tetragonal B$_7$N$_6$P (space group I-4m2), (001)-plane biaxial strain: +2.25%
functional: DFT (PBEsol)
strain normal to the (001) plane: -1.281 %

tetragonal YLuV$_2$O$_8$ (space group I-4m2), (001)-plane biaxial strain: +3%
functional: DFT (PBE)
strain normal to the (001) plane: -1.485 %

tetragonal manganese dioxide (space group P4$_2$nm), (001)-plane biaxial strain: +2%
functional: DFT (PBE)
strain normal to the (001) plane: -1.423 %

tetragonal calcium copper oxychloride (space group I4/mmm), (001)-plane biaxial strain: -1.2%
functional: DFT (PBEsol)
strain normal to the (001) plane: 1.795 %

tetragonal zirconium dioxide, (001)-plane biaxial strain: +2.4%
functional: DFT (PBE)
strain normal to the (001) plane: -0.849 %

rutile tungsten dioxide (space group P4$_2$/mnm), (001)-plane biaxial strain: +1.2%
functional: DFT (PBEsol)
strain normal to the (001) plane: -0.675 %

tetragonal Hf$_2$Rh$_3$Zn$_3$ (space group P4mm), (001)-plane biaxial strain: +1.5%
functional: DFT (PBE)
strain normal to the (001) plane: -2.101 %

tetragonal CuCo$_7$ (space group P4/mmm), (001)-plane biaxial strain: -1.5%
functional: DFT (PBE)
strain normal to the (001) plane: 1.841 %

tetragonal Fe$_4$RhCo$_3$ (space group P4/mmm), (001)-plane biaxial strain: -3.6%
functional: DFT (PBEsol)
strain normal to the (001) plane: 5.751 %

tetragonal Na$_6$AsPSe$_8$ (space group P-4), (001)-plane biaxial strain: +1.5%
functional: DFT (PBEsol)
strain normal to the (001) plane: -1.135 %

tetragonal Ba$_2$ZrTiO$_6$ (space group P4/mmm), (001)-plane biaxial strain: -3%
functional: DFT (PBE)
strain normal to the (001) plane: 2.038 %

ZrSi3O8 (space group P-4m2), +1.5% biaxial strain in the (001) plane
functional: DFT (PBEsol)
strain normal to the (001) plane: -2.094 %

tetragonal MgSn$_5$O$_6$ (space group P4mm), (001)-plane biaxial strain: +0.75%
functional: r²SCAN+D3(BJ)
strain normal to the (001) plane: -0.665 %

rutile hafnia, (001)-plane biaxial strain: -3%
functional: DFT (PBE)
strain normal to the (001) plane: 2.060 %

tetragonal ordered Al$_{0.5}$Ga$_{0.5}$As (space group P-4m2), (001)-plane biaxial strain: +1.6%
functional: DFT (PBEsol)
strain normal to the (001) plane: -1.566 %

tetragonal ordered Zr$_{0.75}$Hf$_{0.25}$O$_2$ (space group P-4m2), (001)-plane biaxial strain: -2%
functional: DFT (PBEsol)
strain normal to the (001) plane: 0.962 %

tetragonal SrCaHf$_2$O$_6$ (space group I-42m), (001)-plane biaxial strain: -1.2%
functional: DFT (r2SCAN)
strain normal to the (001) plane: 0.598 %

tetragonal Ba$_2$TaSnO$_6$ (space group P4/mmm), (001)-plane biaxial strain: +3%
functional: DFT (PBEsol)
strain normal to the (001) plane: -1.203 %

tetragonal ordered W$_{0.5}$Mo$_{0.5}$O$_3$ (space group P4/nmm), (001)-plane biaxial strain: -1.5%
functional: DFT (PBEsol)
strain normal to the (001) plane: 1.672 %

tetragonal ordered In$_{0.5}$Al$_{0.5}$Bi (space group P-4m2), (001)-plane biaxial strain: +0.8%
functional: DFT (PBE)
strain normal to the (001) plane: -0.848 %

tetragonal ordered Ba$_{0.5}$Ca$_{0.5}$F$_2$ (space group P4/mmm), (001)-plane biaxial strain: +3%
functional: DFT (r2SCAN)
strain normal to the (001) plane: -2.052 %

Ba2HfPbO6 (space group P4/mmm), +1% biaxial strain in the (001) plane
functional: DFT (PBE)
strain normal to the (001) plane: -0.543 %

tetragonal cuprous aluminate (space group I-42d), (001)-plane biaxial strain: +2.4%
functional: DFT (PBEsol)
strain normal to the (001) plane: -3.147 %

tetragonal Sc$_4$CuAgAl$_2$ (space group P4/mmm), (001)-plane biaxial strain: -2%
functional: DFT (LDA)
strain normal to the (001) plane: 2.925 %

tetragonal ordered ZnS$_{0.8}$Te$_{0.2}$ (space group I-4m2), (001)-plane biaxial strain: -4.5%
functional: DFT (LDA)
strain normal to the (001) plane: 5.421 %

Fe2CoNi (space group P4/mmm), -2% biaxial strain in the (001) plane
functional: DFT (PBEsol)
strain normal to the (001) plane: 3.782 %

tetragonal niobium phosphide (space group I4$_1$md), (001)-plane biaxial strain: +2%
functional: DFT (PBE)
strain normal to the (001) plane: -1.934 %

GeSi5N8 (space group I-4), +2% biaxial strain in the (001) plane
functional: DFT (PBEsol)
strain normal to the (001) plane: -2.191 %

NbNiAl2 (space group I-4m2), -1.5% biaxial strain in the (001) plane
functional: DFT (PBEsol)
strain normal to the (001) plane: 1.779 %

tetragonal ordered Ta$_{0.5}$Nb$_{0.5}$Co$_3$ (space group P4/mmm), (001)-plane biaxial strain: +1.6%
functional: DFT (PBEsol)
strain normal to the (001) plane: -1.514 %

tetragonal germanium(IV) sulfide (space group P4$_2$/nmc), (001)-plane biaxial strain: -1.5%
functional: PBE+D3(BJ)
strain normal to the (001) plane: 1.415 %

Sr2TiRuO6 (space group I4/m), +0.5% biaxial strain in the (001) plane
functional: DFT (PBE)
strain normal to the (001) plane: -0.352 %